Simulation summary

Task: estimate the LDA result for Pd3Ge [I4/mcm].
Answer: N(E) within ~0.4 eV of EF 0.329 states/eV per atom

Q: What does HSE06 give for Sc2Al2AsS3 [Imm2]?
A: The N(E) within ~0.4 eV of EF is 0.425 states/eV per atom, the maximum phonon frequency at Γ (simulation cell) is 309.0 cm-1 and the alloy formation enthalpy from the I4/mmm parent compounds Sc4AsS3 and Al4AsS3 is 95.99 meV atom⁻¹.

Q: What does r2SCAN give for AlB2-type ScB2 [P6/mmm]?
A: The N(E) within ~0.4 eV of EF is 0.273 states/eV per atom, the Drude plasma energy ħω_p averaged over directions is 5.567 eV, the unscreened plasma energy in the basal plane is 5.689 eV, the ħω_p,c is 5.314 eV, the (ρλ)_avg over directions is 10.63 10⁻¹⁶ Ω m² and the basal-plane resistivity scaling figure of merit (ρ0λ) is 10.01 10⁻¹⁶ Ω m².

Task: estimate the PBEsol result for Ta3SnPb2Se6 [P-62m].
Answer: N(E) within ~0.4 eV of EF 0.410 states/eV per atom, maximum phonon frequency at Γ (simulation cell) 279.7 cm-1 and alloy formation enthalpy from the P-6m2 parent compounds TaSnSe2 and TaPbSe2 1.604 meV atom⁻¹

Task: estimate the WC result for RuAl5 [I4/mcm].
Answer: N(E) within ~0.4 eV of EF 0.452 states/eV per atom

Task: estimate the PBEsol result for ScZn2 [Imma] (on the lattice of TmZn2).
Answer: N(E) within ~0.4 eV of EF 0.752 states/eV per atom and maximum phonon frequency at Γ (simulation cell) 196.1 cm-1

Q: What does HSE06 give for BaEuRu2Ir2Ge4 [C222]?
A: The N(E) within ~0.4 eV of EF is 0.301 states/eV per atom, the spin polarization ratio near the Fermi energy is 3.76 %, the largest atomic spin magnetic moment is 6.968 μB and the alloy formation enthalpy from the I-4m2 parent compounds BaRuIrGe2 and EuRuIrGe2 is 16.55 meV atom⁻¹.

Q: What does r2SCAN+SOC give for IrRhPt10 [C2/m] ((001) biaxial strain, ε∥ = +4.5%, ε⊥ = 0)?
A: The N(E) within ~0.4 eV of EF is 1.529 states/eV per atom.

Q: What does r2SCAN+D3(BJ)+SOC give for ScHfP2 [C2/m]?
A: The N(E) within ~0.4 eV of EF is 0.331 states/eV per atom.

Q: What does SG4 give for TaMoN2 [P321]?
A: The N(E) within ~0.4 eV of EF is 0.526 states/eV per atom.

Q: What does r2SCAN+rVV10 give for Mg2Hg4TeSSe4 [C2/m]?
A: The N(E) within ~0.4 eV of EF is 0.290 states/eV per atom.

Task: estimate the HSE06 result for NbMo3Se2Te6 [P3m1].
Answer: N(E) within ~0.4 eV of EF 0.120 states/eV per atom, spin polarization ratio near the Fermi energy -22.68 % and largest atomic spin magnetic moment 0.594 μB

Task: estimate the PBEsol+SOC result for Ti6Co4CuAg [I4/mmm].
Answer: N(E) within ~0.4 eV of EF 1.222 states/eV per atom, largest atomic spin magnetic moment 0.713 μB and maximum on-site orbital magnetic moment (absolute value) 0.031 μB

Task: estimate the r2SCAN result for ordered Zr0.5Ti0.5 [P-6m2] (3/3 SL).
Answer: N(E) within ~0.4 eV of EF 1.178 states/eV per atom, Drude plasma energy ħω_p averaged over directions 3.219 eV, unscreened plasma energy in the basal plane 3.599 eV, ħω_p,c 2.276 eV, (ρλ)_avg over directions 18.83 10⁻¹⁶ Ω m² and basal-plane resistivity scaling figure of merit (ρ0λ) 15.45 10⁻¹⁶ Ω m²

Task: estimate the vdW-DF2 result for WTiMo2S8 [P-6m2].
Answer: N(E) within ~0.4 eV of EF 0.189 states/eV per atom

Task: estimate the rev-vdW-DF2 result for YSc3Al4Sn4 [Cm].
Answer: N(E) within ~0.4 eV of EF 0.425 states/eV per atom

Q: What does MS1 give for TaSnSe4 [P2/m]?
A: The N(E) within ~0.4 eV of EF is 0.338 states/eV per atom.

Task: estimate the HSE12s result for VIr [C2/m].
Answer: N(E) within ~0.4 eV of EF 0.788 states/eV per atom

Q: What does BEEF-vdW give for Ti10PbSi [C2/m]?
A: The N(E) within ~0.4 eV of EF is 1.303 states/eV per atom.

Task: estimate the HSE06 result for Co2NiAl [P4/mmm].
Answer: N(E) within ~0.4 eV of EF 0.294 states/eV per atom, spin polarization ratio near the Fermi energy -4.92 %, maximum phonon frequency at Γ (simulation cell) 339.4 cm-1 and largest atomic spin magnetic moment 2.012 μB

Q: What does r2SCAN give for ordered V2Se0.75S0.25 [I4mm]?
A: The N(E) within ~0.4 eV of EF is 0.730 states/eV per atom.

Q: What does LDA (VWN) give for IrGe2 [Pnnm]?
A: The N(E) within ~0.4 eV of EF is 0.418 states/eV per atom.

Task: estimate the HSEsol result for ScTiZr6Cu4 [I4mm].
Answer: N(E) within ~0.4 eV of EF 0.449 states/eV per atom

Task: estimate the PBEsol result for Rh2FeGa [P4/mmm].
Answer: N(E) within ~0.4 eV of EF 0.752 states/eV per atom, spin polarization ratio near the Fermi energy -62.50 %, maximum phonon frequency at Γ (simulation cell) 262.8 cm-1 and largest atomic spin magnetic moment 3.159 μB

Q: What does PBEsol give for VMoNi10 [P-1]?
A: The N(E) within ~0.4 eV of EF is 1.062 states/eV per atom, the GH is 104.5 GPa, the aggregate Young's modulus Y (VRH) is 274.1 GPa, the maximum phonon frequency at Γ (simulation cell) is 293.9 cm-1, the alloy formation enthalpy from the C2/m parent compounds VNi5 and MoNi5 is 0.445 meV atom⁻¹ and the polycrystalline Poisson's ratio ν (Hill average) is 0.312.

Q: What does HSEsol+SOC give for Zn2InHgAl2 [P4mm] (remark: doubtful)?
A: The N(E) within ~0.4 eV of EF is 0.281 states/eV per atom.

Task: estimate the WC result for Ga2AlBi3 [Pmm2].
Answer: N(E) within ~0.4 eV of EF 0.103 states/eV per atom

Task: estimate the HSE06 result for Sr2PdPtAs2 [Pc].
Answer: N(E) within ~0.4 eV of EF 0.338 states/eV per atom and alloy formation enthalpy from the I41md parent compounds SrPtAs and SrPdAs -3.797 meV atom⁻¹

Task: estimate the HISS result for Ti2BiSb3 [Fmm2].
Answer: N(E) within ~0.4 eV of EF 0.277 states/eV per atom

Task: estimate the revTPSS result for delta-WN [P-6m2].
Answer: N(E) within ~0.4 eV of EF 0.541 states/eV per atom

Task: estimate the BEEF-vdW result for LaYH4 [P4/mmm] (1/1 SL).
Answer: N(E) within ~0.4 eV of EF 0.294 states/eV per atom, Drude plasma energy ħω_p averaged over directions 3.802 eV, unscreened plasma energy in the basal plane 3.790 eV, ħω_p,c 3.825 eV, (ρλ)_avg over directions 17.43 10⁻¹⁶ Ω m² and basal-plane resistivity scaling figure of merit (ρ0λ) 17.17 10⁻¹⁶ Ω m²

Q: What does HSE06 give for ordered Ca4Sn0.5Ge0.5P [I4/mmm]?
A: The N(E) within ~0.4 eV of EF is 0.332 states/eV per atom.